Simulation summary

| formula | symmetry | case | theory | remark | result |
|---|---|---|---|---|---|
| gas-phase ion-pair formation e⁻ + AsH2(NHMe) → AsH2⁻ + NHMe⁺ (rearranged) + e⁻ | - | - | ωB97M-V//ωB97X-D3(BJ) | not checked against measurements | thermodynamic energy threshold E_thr at 0 K 7.24 eV |
| polar orthorhombic (Pca21) Hf0.5Zr0.5O2 with Tm on 18.8% of the cation sites and compensating vacancies on 4.69% of the O sites | - | stress-free, one quasi-random Hf13Zr13Tm6O61 cell | PBEsol | not checked against measurements; the polar phase is strongly distorted | a 5.234 angstrom; lattice parameter b 5.082 angstrom; unit-cell dimension along the c axis 5.123 angstrom |
| IrAl | Pm-3m | antisite disorder, long-range order parameter 0.91, where 1 is ordered and 0 random | PBEsol | a cell changed shape, which a film might not allow | Fermi-level DOS per atom 0.26 states/(eV atom); energy per atom relative to the perfect crystal 0.114 eV/atom |
| gaseous ethyldimethylamine (NEtMe2) | - | N atom (bonded to 3 C), isolated molecule | RPBE ΔSCF on r2SCAN+rVV10 geometries | - | nitrogen 1s ionisation energy referred to the vacuum level and calibrated against one measured line 404.54 eV; N 1s binding energy shift relative to N bonded to 3 H in gas-phase NH3 -0.98 eV |